Simulation summary

Task: estimate the r²SCAN+rVV10 with HSE06 band edges result for Pnnm CuSe2(010) on I-42m Cu2ZnGeSe4(103) (remark: this method failed a lab check: a barrier's change between two metals on one substrate).
Answer: E_c − E_F at the interface 0.403 eV and E_F − E_v at the interface 0.392 eV

Q: What does r²SCAN+rVV10 with HSE06 band edges give for P63/mmc RhTe(10-10) on Fd-3m ZnGa2O4(110) (remark: this method failed a lab check: a barrier's change between two metals on one substrate)?
A: The E_c − E_F at the interface is 1.49 eV and the E_F − E_v at the interface is 2.93 eV.

Q: What does r²SCAN+rVV10 with HSE06 band edges give for Fd-3m PrPt2(110) on Pnma LaAsTe(001) (remark: this method failed a lab check: a barrier's change between two metals on one substrate; 4f levels left out)?
A: The E_c − E_F at the interface is -0.0294 eV and the E_F − E_v at the interface is 0.484 eV.

Q: What does r²SCAN+rVV10 with HSE06 band edges give for Im-3m Ta(110) on P63/mmc BaAgP(11-20), fit 2 (remark: this method failed a lab check: a barrier's change between two metals on one substrate)?
A: The E_c − E_F at the interface is 0.0963 eV and the E_F − E_v at the interface is 0.639 eV.

Q: What does r²SCAN+rVV10 with HSE06 band edges give for a Li(111)/SiC2N4(111) stack (remark: this method failed a lab check: a barrier's change between two metals on one substrate)?
A: The E_c − E_F at the interface is 1.30 eV and the E_F − E_v at the interface is 4.26 eV.

Q: What does r²SCAN+rVV10 with HSE06 band edges give for a ZrAl3(001)/ZnSnAs2(110) stack (remark: this method failed a lab check: a barrier's change between two metals on one substrate)?
A: The E_c − E_F at the interface is 0.178 eV and the E_F − E_v at the interface is 0.466 eV.

Q: What does r²SCAN+rVV10 with HSE06 band edges give for a MgAu(111)/BaTe3(101) stack (remark: this method failed a lab check: a barrier's change between two metals on one substrate)?
A: The E_c − E_F at the interface is 0.858 eV and the E_F − E_v at the interface is 0.525 eV.

Task: estimate the r²SCAN+rVV10 with HSE06 band edges result for a Pt(111)/HgCdO2(11-1) stack (remark: this method failed a lab check: a barrier's change between two metals on one substrate).
Answer: E_c − E_F at the interface 0.335 eV and E_F − E_v at the interface 1.52 eV

Task: estimate the r²SCAN+rVV10 with HSE06 band edges result for the monolayer PtSe2/Rh(100) interface (remark: the sheet didn't stay whole; this method failed a lab check: a barrier's change between two contacts, against spectra).
Answer: E_c − E_F at the interface 1.11 eV and E_F − E_v at the interface 0.634 eV

Q: What does r²SCAN+rVV10 with HSE06 band edges give for the monolayer MoS2/VS2 interface (remark: this method failed a lab check: a barrier's change between two contacts, against spectra)?
A: The E_c − E_F at the interface is 1.32 eV and the E_F − E_v at the interface is 0.759 eV.

Q: What does r²SCAN+rVV10 with HSE06 band edges give for Im-3m Nb(110) on R-3m KDyS2(10-14) (remark: this method failed a lab check: a barrier's change between two metals on one substrate; 4f levels left out)?
A: The E_c − E_F at the interface is 0.517 eV and the E_F − E_v at the interface is 2.64 eV.

Task: estimate the r²SCAN+rVV10 with HSE06 band edges result for a Bi2Ir2O7(111)/rhombohedral InSe(0001) stack (remark: this method failed a lab check: a barrier's change between two metals on one substrate).
Answer: E_c − E_F at the interface -0.137 eV and E_F − E_v at the interface 1.26 eV

Q: What does r²SCAN+rVV10 with HSE06 band edges give for a VP(10-10)/Rb2HgO2(001) stack (remark: this method failed a lab check: a barrier's change between two metals on one substrate)?
A: The E_c − E_F at the interface is 2.66 eV and the E_F − E_v at the interface is 0.736 eV.

Task: estimate the r²SCAN+rVV10 with HSE06 band edges result for P-6m2 TaN(10-10) on P3121 Te(10-10), fit 2 (remark: this method failed a lab check: a barrier's change between two metals on one substrate).
Answer: E_c − E_F at the interface 0.506 eV and E_F − E_v at the interface -0.0941 eV

Task: estimate the r²SCAN+rVV10 with HSE06 band edges result for Cmcm ZrSi(010) on I-43d Sc4C3(100) (remark: this method failed a lab check: a barrier's change between two metals on one substrate).
Answer: E_c − E_F at the interface 0.738 eV and E_F − E_v at the interface 0.231 eV

Task: estimate the r²SCAN+rVV10 with HSE06 band edges result for a Rh(110)/Dy2O3(110) stack (remark: this method failed a lab check: a barrier's change between two metals on one substrate; 4f levels left out).
Answer: E_c − E_F at the interface 2.34 eV and E_F − E_v at the interface 3.15 eV

Task: estimate the r²SCAN+rVV10 with HSE06 band edges result for the monolayer WSi2N4/Os(10-10) interface (remark: this method failed a lab check: a barrier's change between two contacts, against spectra).
Answer: E_c − E_F at the interface 1.13 eV and E_F − E_v at the interface 1.56 eV

Task: estimate the r²SCAN+rVV10 with HSE06 band edges result for a WC(10-10)/As2O5(100) stack (remark: this method failed a lab check: a barrier's change between two metals on one substrate).
Answer: E_c − E_F at the interface 0.167 eV and E_F − E_v at the interface 3.62 eV

Task: estimate the r²SCAN+rVV10 with HSE06 band edges result for Pnma SrNbO3(010) on P42/nmc ZrO2(001), fit 2 (remark: this method failed a lab check: a barrier's change between two metals on one substrate).
Answer: E_c − E_F at the interface 0.860 eV and E_F − E_v at the interface 4.83 eV

Task: estimate the r²SCAN+rVV10 with HSE06 band edges result for an YPt3(100)/AgIn5Se8(001) stack (remark: this method failed a lab check: a barrier's change between two metals on one substrate).
Answer: E_c − E_F at the interface 0.635 eV and E_F − E_v at the interface 0.546 eV

Q: What does r²SCAN+rVV10 with HSE06 band edges give for Sn(100) on BaO-ended BaSnO3(001) (cubic perovskite structure)?
A: The E_c − E_F at the interface is -0.541 eV.

Task: estimate the r²SCAN with HSE06 band edges result for the interface between VSi2 and CdTe(001) (remark: this method failed a lab check: a barrier's change between two contacts on one III–V crystal; this method failed a lab check: a barrier's change between two nitrides or other such compounds on Si or Ge).
Answer: E_c − E_F at the interface 0.515 eV and E_F − E_v at the interface 0.728 eV

Task: estimate the r²SCAN+rVV10 with HSE06 band edges result for Rh(001) on In2O3(0001) (corundum structure).
Answer: E_c − E_F at the interface -0.175 eV

Q: What does r²SCAN+rVV10 with HSE06 band edges give for a TaN(10-10) (P-6m2)/Co3O4(100) stack (remark: this method failed a lab check: a barrier's change between two metals on one substrate)?
A: The E_c − E_F at the interface is 1.13 eV and the E_F − E_v at the interface is 2.07 eV.

Q: What does r²SCAN+rVV10 with HSE06 band edges give for Fm-3m Au(110) on F-43m CuBr(110) (remark: this method failed a lab check: a barrier's change between two metals on one substrate)?
A: The E_c − E_F at the interface is 1.29 eV and the E_F − E_v at the interface is 0.892 eV.

Q: What does r²SCAN+rVV10 with HSE06 band edges give for a LiTl(100)/YVO4(110) stack (remark: this method failed a lab check: a barrier's change between two metals on one substrate)?
A: The E_c − E_F at the interface is 0.301 eV and the E_F − E_v at the interface is 4.15 eV.

Task: estimate the r²SCAN+rVV10 with HSE06 band edges result for a 1T'-MoTe2(001)/Ca3BiN(110) stack (remark: this method failed a lab check: a barrier's change between two metals on one substrate).
Answer: E_c − E_F at the interface 1.15 eV

Q: What does r²SCAN+rVV10 with HSE06 band edges give for a V2GaC(0001)/AlInP2(100) [zincblende (110)] stack (remark: this method failed a lab check: a barrier's change between two metals on one substrate)?
A: The E_c − E_F at the interface is 0.731 eV and the E_F − E_v at the interface is 1.46 eV.

Q: What does r²SCAN with HSE06 band edges give for the interface between HfSi2 and AlAs(110) (remark: this method failed a lab check: a barrier's change between two contacts on one III–V crystal; this method failed a lab check: a barrier's change between two nitrides or other such compounds on Si or Ge)?
A: The E_c − E_F at the interface is 0.483 eV and the E_F − E_v at the interface is 1.51 eV.

Task: estimate the r²SCAN+rVV10 with HSE06 band edges result for a Pb(100)/CaHCl(001) stack (remark: this method failed a lab check: a barrier's change between two metals on one substrate).
Answer: E_c − E_F at the interface 1.33 eV and E_F − E_v at the interface 3.59 eV

Task: estimate the r²SCAN+rVV10 with HSE06 band edges result for a NiGe(101)/AlAs(110) stack (remark: this method failed a lab check: a barrier's change between two metals on one substrate).
Answer: E_c − E_F at the interface 0.931 eV and E_F − E_v at the interface 1.05 eV

Task: estimate the r²SCAN+rVV10 with HSE06 band edges result for an Y2BiO2(001)/BaO(100) stack (remark: this method failed a lab check: a barrier's change between two metals on one substrate).
Answer: E_c − E_F at the interface -0.110 eV and E_F − E_v at the interface 3.34 eV